Calculated properties

rev-vdW-DF2 predicts that the dissociation of adsorbed (CH3)3CNH2 into adsorbed CH3C(CH2)(CH3)NH2 and H on Mo/N-terminated β-Mo2N(001) (remark: this method missed its lab check) has an activation barrier relative to the adsorbed reactant of 0.65 eV and an E_TS relative to the gas-phase reactant of -0.95 eV.
LDA gives aluminum- and silicon-doped Pca2_1 HfO2 with the two dopants on 12.5% and 6.25% of the cation sites respectively and 3.12% of the O sites vacant for charge compensation (no applied stress, random alloy modelled by one Hf26Al4Si2O62 SQS, single-domain, axis convention: 1 the longest axis, 3 parallel to P on the fluorite-referenced branch) (remark: not checked against measurements) a film piezoelectric modulus d33,f under substrate clamping, along c of -5.04 pm/V.
r²SCAN with HSE06 band edges predicts that H incorporated on the O sublattice in tetragonal rutile stannic oxide (remark: a further charge may be stable; this method missed its lab check) has a most positive stable charge of 1 e and a lowest charge state that is stable of 0.00 e.
ωB97M-V/C-PCM//B3LYP-D4 with no outer waters gives the aqueous equilibrium [MoO4]²⁻ + C2H4O3 ⇌ [MoO3(C2H2O3)]²⁻ + H2O (ligand, in any protonation state: glycolate) (remark: not checked against measurements, and ωB97M-V/SMD's mean absolute error on binding constants is 8.1 log units) a base-10 logarithm of the equilibrium constant at 25 °C of 8.3.
r²SCAN+rVV10//rev-vdW-DF2 predicts that CH2CCH2* on Cu(111) (remark: the same calculation in rev-vdW-DF2 missed its lab check on binding energies) has a Gibbs free energy change on adsorption (harmonic) at 200 °C and 10 Pa of 0.25 eV, a Gibbs free energy change on adsorption (harmonic) at 300 °C and 10 Pa of 0.51 eV and a Gibbs free energy change on adsorption (harmonic) at 400 °C and 10 Pa of 0.76 eV.
unimolecular rate theory on ωB97M(2)//PBE0-D3(BJ) gives gaseous MoI4 (10 Pa diluted in 100 Pa N2) (remark: the same calculation in ωB97M-V missed its lab check on main-group rates) a log10(k_max / s⁻¹) for total one-step unimolecular decomposition at 100 °C, with k_max an upper bound of -16.0, a log10(k_max / s⁻¹) for total one-step unimolecular decomposition at 200 °C, with k_max an upper bound of -9.8, a log10(k_max / s⁻¹) for total one-step unimolecular decomposition at 300 °C, with k_max an upper bound of -5.9, a log10(k_max / s⁻¹) for total one-step unimolecular decomposition at 400 °C, with k_max an upper bound of -3.2 and a temperature at which the upper bound on the total single-step unimolecular decomposition rate constant reaches 0.01 s⁻¹ of 460 °C.
LDA on PBEsol geometries predicts that randomly located silicon vacancy defects (V_Si) in cobalt disilicide (CoSi2) (Fm-3m, no. 225) (12.1 defects per 100 lattice sites, i.e. 18% of the Si sublattice) (remark: the lattice partly rebuilt itself on relaxing; a cell changed shape, which a film might not allow; not fully relaxed) has a g(E_F), electronic density of states per atom at the Fermi level of 0.38 states/(eV atom).
r²SCAN gives an In atom (bonded to 5 O; to 6 O without the defect; 2.69 Å from the defect) at an O vacancy (charge +2; the missing O was bonded to 2 In and 2 Ga; nearest metals Ga at 2.2 Å, In at 2.6 Å, In at 2.7 Å, Ga at 2.7 Å and Ga at 3.4 Å) in amorphous In-Ga mixed oxide with a molar In-to-Ga ratio of 2:1 (remark: such values missed their lab check, which had only other elements; a learned potential made the glass) a ¹¹⁵In quadrupolar coupling constant C_Q of -187 MHz and an electric field gradient asymmetry parameter of 0.68.
r²SCAN gives an O atom (bonded to 3 In and 1 Ga; 2.94 Å from the defect) at an O vacancy holding two H (charge +2; as one H on metal and a hydroxyl; the missing O was bonded to 3 In; nearest metals In at 2.0 Å, In at 2.2 Å, In at 2.2 Å, Ga at 3.0 Å and Zn at 3.1 Å) in a-InGaZnO (In:Ga:Zn = 4:2:3) (remark: not checked against measurements; a learned potential made the glass; without the cell's charged background, about 0.2 eV higher per unit of positive charge; with the core hole its sign may differ) an initial-state O 1s core-level shift (CLS) from the mean O binding energy in the defect-free film of 0.82 eV and an initial-state oxygen 1s core-electron binding energy minus that of the same atom without the defect of 0.46 eV.
PBE0-D3(BJ)//ωB97X-D3(BJ) gives the gas-phase dissociative ionization e⁻ + Mo(CO)5(CNMe) → Mo(CO)4(CNMe) + CO⁺ + 2 e⁻ (CNMe: methyl isocyanide) (remark: not checked against measurements) a thermodynamic threshold (T = 0 K) of 15.72 eV.
r²SCAN+rVV10 gives a shorted FeCAP made of (001)-oriented Pca21 Hf0.5Zr0.5O2 and Ru(0001) electrodes (8 cation planes thick, ordered alloy, hcp Ru strained to fit the film, abrupt single-domain model, polarization counted from cubic fluorite, planes counted from the interface that the polarization points away from) (remark: not checked against measurements; the electrode is strained by up to 5.9%) a mean cation Bader charge q_Bader in cation plane 1 of 2.58 e, a mean cation Bader charge q_Bader in cation plane 2 of 2.67 e, a mean cation Bader charge q_Bader in cation plane 3 of 2.67 e, a mean cation Bader charge q_Bader in cation plane 4 of 2.67 e, a mean cation Bader charge q_Bader in cation plane 5 of 2.67 e and a mean cation Bader charge q_Bader in cation plane 6 of 2.67 e.
ωB97M-V//ωB97X-D3(BJ) predicts that gaseous BI (name: boron monoiodide) has a vertical ionization potential of 9.48 eV and an adiabatic ionization energy of 9.28 eV.
HSE06 at r²SCAN's lattice predicts that the complex formed by a H interstitial and a H interstitial in anatase (titania) (charge +2, C2h symmetry, local vibrational mode: the highest of 4, shared by the defect's H and H) has a mode frequency (harmonic) of 3640 1/cm.
r²SCAN predicts that AgCu4Zr (F-43m, no. 216) (r2SCAN-optimized geometry) has a ballistic conductance per unit area across the (001) plane of 0.615 ×10¹⁵ S/m², a ballistic conductance per unit area across the (110) plane of 0.655 ×10¹⁵ S/m² and a ballistic conductance per unit area across the (111) plane of 0.640 ×10¹⁵ S/m².
HSE predicts that the polar Pca2₁ phase of HfO2 with 3.12 cat.% Co and compensating vacancies on 1.56% of O sites (stress-free, Hf31CoO63 SQS supercell, one configuration) (remark: not checked against measurements) has a theoretical bandgap energy (counting any defect levels) of 4.50 eV.
HSE gives the complex formed by a substitutional Zn dopant and a Fe interstitial in diamond cubic silicon (Fd-3m, no. 227) (charge 0, spin 2, about Cs symmetry, nucleus: Si with 3 Si at 2.35 to 2.39 Å, 1 Zn at 2.47 Å and 1 Fe at 2.56 Å, 2.56 Å from the atom with the most spin, mean of 2 alike) a Voronoi spin population of the atom of 0.106 electrons, a spin-up minus spin-down s occupation in the atom's PAW sphere of 0.007 electrons and a net p-electron spin within the atom's projector augmented-wave sphere of 0.041 electrons.
HSE06 on r²SCAN geometries predicts that an extra Zn atom in amorphous SiOₓ with x = 1.75 (charge +1, Fermi level at mid-gap, mean over cells' lowest sites) (remark: not checked against measurements; the glass is a bond-switching model) has an insertion energy relative to an isolated Zn atom of 1.62 eV.
r²SCAN gives zinc- and hafnium-codoped wurtzite AlN, with 16.7% and 16.7% of cation sites occupied, respectively ((0001) epitaxial film, +3% biaxial strain, alloy modeled by one Al32Zn8Hf8N48 SQS) (remark: not checked against measurements) a lattice parameter a of 3.315 angstrom and a unit-cell parameter c of 4.916 angstrom.
HSE06 on r²SCAN+rVV10 geometries predicts that Mg-substituted wurtzite ZnO (33.3% cation-site substitution) ((0001) layer under equibiaxial strain of -3%, one Zn32Mg16O48 special quasi-random cell, domain-wall-free polarity inversion through the h-BN-like layered structure) has a theoretical bandgap energy (at the transition state) of 3.06 eV.
r²SCAN predicts that an O atom (bonded to 2 In and 2 Zn; to 3 In and 2 Zn without the defect; 2.65 Å from the defect) at an O vacancy holding one H (charge +1; as H on metal; the missing O was bonded to 3 In and 1 Zn; nearest metals In at 2.0 Å, In at 2.4 Å, In at 2.5 Å, Zn at 2.9 Å and In at 3.4 Å) in amorphous In-Ga-Zn oxide (In:Ga:Zn = 5:1:3) (remark: not checked against measurements; a learned potential made the glass; the structure isn't a minimum in HSE06; without the cell's charged background, about 0.2 eV higher per unit of positive charge; with the core hole its sign may differ) has an initial-state O 1s core-level shift (CLS) from the mean O binding energy in the defect-free film of 0.11 eV and an initial-state oxygen 1s core-electron binding energy minus that of the same atom without the defect of 0.28 eV.
rev-vdW-DF2 gives isolated Li atom on substrate-free 1H-NbS2 single layer with a through-thickness S divacancy, one S atom missing from each face at the same lateral site (at the transition state for crossing the sheet) an out-of-plane distance from the center plane of the sheet of 0.71 angstrom, a Bader charge of Li of 0.86 e, an atomic moment of lithium by Hirshfeld analysis of 0.00 μ_B, a net spin magnetization of 0 μ_B, a d_min(Li–S) of 2.37 angstrom and a d_min(Li–Nb) of 2.84 angstrom.
PBEsol on HSE06 geometries gives Cl on C's site next to interstitial H in 4H-SiC (P63mc) (4H polytype, charge +1, spin 1/2, on the quasi-cubic site of C, about C1 symmetry, nucleus: Cl with 4 Si at 2.21 to 2.51 Å, part of the defect, 2.51 Å from the atom with the most spin) (remark: the sign means little, as η is near 1) a ³⁵Cl quadrupole coupling constant of 14.8 MHz.
r²SCAN+rVV10//rev-vdW-DF2 gives the splitting of adsorbed Ta(NH)Br2 into adsorbed TaNBr2 and one hydrogen adatom on the nitrogen-terminated (10-11) plane of epsilon-phase TaN (remark: the same calculation in rev-vdW-DF2 missed its lab check) an activation barrier relative to the adsorbed reactant of 1.06 eV.
ωB97M-V//ωB97X-D3(BJ) gives the bimolecular gas-phase exchange In(CH3)3 + SiH2Cl2 → In(CH3)2Cl + SiH2ClCH3 (remark: not checked against measurements) an enthalpy change from reactants to products at 298 K of -75.6 kJ/mol, a Gibbs free energy of the products relative to the reactants at 100 °C and 1 bar of -73.8 kJ/mol, a Gibbs free energy of the products relative to the reactants at 200 °C and 1 bar of -73.6 kJ/mol, a Gibbs free energy of the products relative to the reactants at 300 °C and 1 bar of -73.4 kJ/mol and a Gibbs free energy of the products relative to the reactants at 400 °C and 1 bar of -73.2 kJ/mol.